IGZO (ZnInGaO4) [R3m, rhombohedral], Ta replacing In (Ta_{In}), ordered model, charge +2, no free-carrier scattering, 1e20 defects/cm³ by PBEsol (partly with r²SCAN force constants) + T-matrix and Boltzmann transport (remark: the same calculation in r2SCAN missed its lab check on dopants that give free carriers; the defect's scattering is probably a little low; the real, disordered material conducts heat much less well) => average phonon-defect relaxation rate 1/τ at 1 THz, force-constant change only 0.31 ns⁻¹, average phonon-defect relaxation rate 1/τ at 1.5 THz, force-constant change only 2.4 ns⁻¹, average phonon-defect relaxation rate 1/τ at 2 THz, force-constant change only 48 ns⁻¹